* monoclinic La6SbAs3Se2 (C2): r2SCAN+SOC enthalpy of formation -1.97 eV atom⁻¹
* rhombohedral MoTl6O12 (R-3): r2SCAN meta-GGA enthalpy of formation -1.05 eV atom⁻¹
* tetragonal SnGa2S (I-42d): DFT (PBEsol) enthalpy of formation -0.23 eV atom⁻¹
* tetragonal RbCl2F (P4/mmm): LAK enthalpy of formation -1.62 eV atom⁻¹